{"compound": "TiO2 in the rutile structure with Ti partially replaced by Mg and Ta (1 and 2, respectively, in 8 formula units)", "system": "Imm2 symmetry, lowest in energy of the configurations tested, relaxed at zero stress", "method": "r2SCAN+rVV10", "remark": "not checked against measurements", "mean Ta–X distance (X = bonded atom) [angstrom]": 1.974, "smallest nearest-neighbor distance around Ta [angstrom]": 1.913, "ECoN(Ta)": 5.9, "maximum deviation of tantalum from its ideal crystallographic position [angstrom]": 0.06, "mean Ti–X distance (X = bonded atom) [angstrom]": 1.956, "smallest nearest-neighbor distance around Ti [angstrom]": 1.877}
{"compound": "anatase TiO2 with 4 Mg for Ti and 8 Ta for Ti in 12 formula units", "system": "lowest arrangement found, stress-free, space group P-1", "method": "r2SCAN+rVV10", "remark": "not checked against measurements", "mean Ta–X distance (X = bonded atom) [angstrom]": 1.969, "ECoN(Ta)": 5.7, "mean Mg–X distance (X = bonded atom) [angstrom]": 2.063, "ECoN(Mg)": 5.8}